DFT results

r2SCAN predicts that Sc3MgHf2 [P4/mmm] has a 3d-projected electron count per Sc site in the occupied bands of 1.9, a band center ε_3d − EF of occupied Sc states of -1.06 eV, a 5d-projected electron count per Hf site in the occupied bands of 3.2 and a band center ε_5d − EF of occupied Hf states of -1.13 eV.
r2SCAN+rVV10 gives CsMnS3Th [Cmcm] a 5p-projected electron count per Cs site in the occupied bands of 6.0, a band center ε_5p − EF of occupied Cs states of -10.00 eV, a 3d-projected electron count per Mn site in the occupied bands of 5.5, a band center ε_3d − EF of occupied Mn states of -3.39 eV, a 6d-projected electron count per Th site in the occupied bands of 2.5 and a 5f-projected electron count per Th site in the occupied bands of 0.6.
r2SCAN predicts that La2Ge3Si [Fmmm] has a 5d-projected electron count per La site in the occupied bands of 2.1, a band center ε_5d − EF of occupied La states of -2.45 eV, a 4f-projected electron count per La site in the occupied bands of 0.2, a band center ε_4f − EF of occupied La states of -1.43 eV, a 4s-projected electron count per Ge site in the occupied bands of 1.4 and a band center ε_4s − EF of occupied Ge states of -8.69 eV.
r2SCAN+rVV10 gives RbAgCmTe3 [Cmcm] a 4p-projected electron count per Rb site in the occupied bands of 6.0, a band center ε_4p − EF of occupied Rb states of -10.85 eV, a 4d-projected electron count per Ag site in the occupied bands of 9.8, a band center ε_4d − EF of occupied Ag states of -3.99 eV, a number of electrons in occupied 6d states per curium atom of 2.1 and a number of electrons in occupied 5f states per curium atom of 7.1.
r2SCAN gives Pd6GaAs [P4/mmm] a 4s-projected electron count per As site in the occupied bands of 1.7, a band center ε_4s − EF of occupied As states of -11.36 eV, a 4p-projected electron count per As site in the occupied bands of 3.2 and a band center ε_4p − EF of occupied As states of -5.05 eV.
r2SCAN predicts that IrSr5 [Pmma] has a 5d-projected electron count per Ir site in the occupied bands of 8.9 and a band center ε_5d − EF of occupied Ir states of -1.68 eV.
r2SCAN+U gives CO5Ti4 [C2/m] a 3d-projected electron count per Ti site in the occupied bands of 2.2, a band center ε_3d − EF of occupied Ti states of -4.91 eV, a 2p-projected electron count per C site in the occupied bands of 3.4, a band center ε_2p − EF of occupied C states of -4.22 eV, a 2p-projected electron count per O site in the occupied bands of 4.9 and a band center ε_2p − EF of occupied O states of -5.87 eV.
r2SCAN gives MgAg9Al2 [P4/mmm] a 4d-projected electron count per Ag site in the occupied bands of 9.8, a band center ε_4d − EF of occupied Ag states of -5.22 eV, a 3p-projected electron count per Al site in the occupied bands of 2.6 and a band center ε_3p − EF of occupied Al states of -3.45 eV.
r2SCAN gives Ni3S2 [P-421m] a 3d-projected electron count per Ni site in the occupied bands of 8.8, a band center ε_3d − EF of occupied Ni states of -1.99 eV, a 3p-projected electron count per S site in the occupied bands of 4.6 and a band center ε_3p − EF of occupied S states of -5.73 eV.
r2SCAN predicts that Ba2AgCuS2F2 [P-4m2] has a 4d-projected electron count per Ag site in the occupied bands of 9.8, a band center ε_4d − E_VBM of occupied Ag states of -3.91 eV, a 5p-projected electron count per Ba site in the occupied bands of 5.9, a band center ε_5p − E_VBM of occupied Ba states of -12.57 eV, a 3d-projected electron count per Cu site in the occupied bands of 9.9 and a band center ε_3d − E_VBM of occupied Cu states of -1.33 eV.
r2SCAN predicts that CuLa2P3Pt4 [P-4m2] has a 5d-projected electron count per La site in the occupied bands of 2.2, a band center ε_5d − EF of occupied La states of -3.20 eV, a 4f-projected electron count per La site in the occupied bands of 0.2, a band center ε_4f − EF of occupied La states of -2.39 eV, a 5d-projected electron count per Pt site in the occupied bands of 8.9 and a band center ε_5d − EF of occupied Pt states of -3.99 eV.
r2SCAN predicts that K5O4Rh [Pmmn] has a 3p-projected electron count per K site in the occupied bands of 5.9, a band center ε_3p − E_VBM of occupied K states of -14.37 eV, a 4d-projected electron count per Rh site in the occupied bands of 7.3, a band center ε_4d − E_VBM of occupied Rh states of -3.06 eV, a 2p-projected electron count per O site in the occupied bands of 5.1 and a band center ε_2p − E_VBM of occupied O states of -2.44 eV.